Calculations on Hf6CuP2 (space group P-62m) with r2SCAN yield a mean ε2 over 800–2500 nm (interband only, no Drude term) of 25.